DFT results

At the r²SCAN+rVV10 on rescaled r²SCAN geometries level, F at a vacancy trap on the Ni sublattice of trinickel aluminide (Ni3Al) (space group Pm-3m, no. 221) (F with 1 Al and 2 Ni neighbors, incl. vacancy formation, μ_F from HF with H2 released, μ_Ni from pure Ni) (remark: not checked against measurements; run without spin, though r2SCAN would give the crystal moments) shows a dissolution energy neglecting zero-point vibrations of 2.82 eV and a solution energy with zero-point vibrational energy (ZPVE) evaluated at the r2SCAN level of 2.75 eV.
According to PBE0-D3(BJ) on r²SCAN+rVV10 geometries, one Ar atom in Al3O3N (amorphous) (most stable site in a single supercell, center 2.14 Å from the nearest unperturbed host atom, shortest guest–host distance d(Ar–O) = 2.50 Å) (remark: not checked against measurements; a learned potential made the glass) has an E_sol (vs. free gas, < 0 if bound) of 1.93 eV.
At the r2SCAN level, the point defect Au_i in titanium carbide (TiC) (space group Fm-3m, no. 225) (remark: not checked against measurements; it pushes an atom of C off its site) shows a dissolution energy of Au, referenced to bulk Au of 7.66 eV.
At the PBEsol on r²SCAN geometries level, the point defect Ru_B in titanium diboride (TiB2) (space group P6/mmm, no. 191) (chemical-potential range limited by precipitation of the pure elements or by vacancies forming spontaneously, without other compounds as competing phases) (remark: not checked against measurements; may not be converged with the cell's size) shows a solution energy of Ru under Ti-rich conditions, relative to bulk Ru of 5.87 eV and a solution energy of Ru under B-rich conditions, relative to bulk Ru of 7.57 eV.
According to PBE0-D3(BJ) on r²SCAN+rVV10 geometries, one HF molecule in a-Si:H with 10 at.% H (H12Si108 model) (at the minimum-energy site of one simulation cell, centre 2.22 Å from the closest atom of the guest-free glass, closest contact H···H = 1.47 Å) (remark: not checked against measurements; a learned potential made the glass; for the intact gas, which may also react with the glass) has an E_sol (vs. free gas, < 0 if bound) of -0.23 eV.
According to PBEsol on r²SCAN geometries, the point defect Ta_Ru in ruthenium aluminide (RuAl) (space group Pm-3m, no. 221) (chemical-potential range limited by precipitation of the pure elements or by vacancies forming spontaneously, without other compounds as competing phases) (remark: not checked against measurements) has a solution energy of Ta under Ru-rich conditions, relative to bulk Ta of 0.69 eV and a solution energy of Ta under Al-rich conditions, relative to bulk Ta of -0.56 eV.
At the PBEsol on r²SCAN geometries level, Ti on Al's site in Al3Sc (space group Pm-3m) (remark: not checked against measurements) shows a heat of solution of titanium (references: bulk Ti and bulk Al) of 0.75 eV.
At the r²SCAN+rVV10 on r²SCAN geometries level, an extra Al atom in amorphous TiSi2O6 (charge +3, Fermi level at mid-gap, mean over cells' lowest sites) (remark: not checked against measurements; a learned potential made the glass) shows an E_sol (ref. bulk Al) of -3.21 eV and an E_sol (ref. free Al atom) of -6.95 eV.
According to r2SCAN, the point defect Mn_i in hafnium nitride (HfN) (space group Fm-3m, no. 225) (remark: not checked against measurements) has a dissolution energy of Mn, referenced to bulk Mn of 7.84 eV.
According to r2SCAN, Al on Nb's site in NbC (space group Fm-3m) (rich limits set by the pure elements or spontaneous vacancies, ignoring other compounds) (remark: not checked against measurements) has a solution energy of Al under Nb-rich conditions, relative to bulk Al of 0.52 eV and a solution energy of Al under C-rich conditions, relative to bulk Al of 0.45 eV.
At the RPBE on rescaled r²SCAN geometries level, interstitial H in TiAl3 (space group I4/mmm) (most stable site, H taken from H2 gas) (remark: not checked against measurements) shows a dissolution energy neglecting zero-point vibrations of 0.29 eV and a solution energy with zero-point vibrational energy (ZPVE) evaluated at the r2SCAN level of 0.33 eV.
According to r²SCAN+rVV10, one Ar atom in HfO2 (amorphous) (most stable site in a single supercell, center 1.68 Å from the nearest unperturbed host atom, shortest guest–host distance d(Ar–O) = 2.62 Å) (remark: not checked against measurements; a learned potential made the glass; bonds of the glass change) has an E_sol (vs. free gas, < 0 if bound) of 1.58 eV and a zero-point energy correction to the solution energy of 0.04 eV.
At the PBE0-D3(BJ) on r²SCAN+rVV10 geometries level, one HF molecule in organosilica glass (SiCOH) with Si:CH3 = 3:1 (model composition Si30C10O55H30) (most stable site in a single supercell, center 2.27 Å from the nearest unperturbed host atom, shortest guest–host distance d(H–O) = 1.67 Å) (remark: not checked against measurements; the glass is a bond-switching model) shows an E_sol (vs. free gas, < 0 if bound) of -0.44 eV.
According to optB86b-vdW on r²SCAN geometries, the point defect Co_B in niobium diboride (NbB2) (space group P6/mmm, no. 191) (remark: not checked against measurements) has a heat of solution of cobalt (references: bulk Co and bulk B) of 0.11 eV.
According to PBEsol on r²SCAN geometries, an Na atom inserted into amorphous Y2O3 (charge +1, Fermi level at the gap centre, ⟨lowest-energy site⟩ averaged over the simulation cells) (remark: not checked against measurements; a learned potential made the glass; the glass settled further in some cells) has an E_sol (ref. bulk Na) of -1.47 eV and an E_sol (ref. free Na atom) of -2.63 eV.
At the PBEsol on rescaled r²SCAN geometries level, C trapped at a vacancy of Al in OsAl (space group Pm-3m) (C next to 4 Os and 1 Al, including the vacancy's formation, C taken from diamond, removed Al referred to the pure element) (remark: not checked against measurements) shows a dissolution energy neglecting zero-point vibrations of 3.90 eV.
At the r²SCAN on r²SCAN+rVV10 geometries level, one H2 molecule in regular-density glassy SiO2 (structure created by bond switching) (most stable site in a single supercell, center 3.09 Å from the nearest unperturbed host atom, shortest guest–host distance d(H–O) = 2.74 Å) (remark: not checked against measurements; the glass is a bond-switching model) shows an E_sol (vs. free gas, < 0 if bound) of -0.06 eV.
According to PBEsol on rescaled r²SCAN geometries, the point defect H_i in zirconium nitride (ZrN) (space group Fm-3m, no. 225) (most stable position, H coordination: 4 Zr + 4 N, H source: H2(g)) (remark: not checked against measurements) has a dissolution energy neglecting zero-point vibrations of 1.34 eV and a solution energy with zero-point vibrational energy (ZPVE) evaluated at the r2SCAN level of 1.47 eV.
According to PBE0-D3(BJ) on r²SCAN+rVV10 geometries, one Ar atom in hydrogenated amorphous SiCN with 21 atomic percent hydrogen (simulated as Si46N32C26H28) (most stable site in a single supercell, center 2.35 Å from the nearest unperturbed host atom, shortest guest–host distance d(Ar–H) = 2.39 Å) (remark: not checked against measurements; the glass is a bond-switching model) has an E_sol (vs. free gas, < 0 if bound) of -0.24 eV.
At the PBEsol on rescaled r²SCAN geometries level, H at a vacancy trap on the C sublattice of hafnium carbide (HfC) (space group Fm-3m, no. 225) (H coordinated by 6 Hf, vacancy formation energy included, H referenced to H2 gas and removed C to elemental C) (remark: not checked against measurements) shows a dissolution energy neglecting zero-point vibrations of 0.27 eV and a solution energy with zero-point vibrational energy (ZPVE) evaluated at the r2SCAN level of 0.27 eV.
According to r²SCAN+rVV10 on r²SCAN geometries, an extra Na atom in amorphous SiOₓ with x = 1.5 (charge +1, Fermi level at the gap centre, ⟨lowest-energy site⟩ averaged over the simulation cells) (remark: not checked against measurements; the glass is a bond-switching model) has an E_sol (ref. bulk Na) of -1.11 eV and an E_sol (ref. free Na atom) of -2.24 eV.
At the optB86b-vdW on r²SCAN geometries level, the point defect Ru_Hf in hafnium (Hf) (space group P63/mmc, no. 194) (remark: not checked against measurements) shows a dissolution energy of Ru, referenced to bulk Ru of 0.08 eV.
According to PBEsol on rescaled r²SCAN geometries, the O–vacancy complex in tungsten (W) (space group Im-3m, no. 229) (O coordinated by 5 W, vacancy formation energy included, O from H2O releasing H2) (remark: not checked against measurements) has a dissolution energy neglecting zero-point vibrations of 3.54 eV and a solution energy with zero-point vibrational energy (ZPVE) evaluated at the r2SCAN level of 3.32 eV.
At the PBEsol on r²SCAN geometries level, an Na atom inserted into amorphous Al2SiO5 (charge +1, Fermi level at the gap centre, ⟨lowest-energy site⟩ averaged over the simulation cells) (remark: not checked against measurements; a learned potential made the glass) shows an E_sol (ref. bulk Na) of -2.23 eV and an E_sol (ref. free Na atom) of -3.38 eV.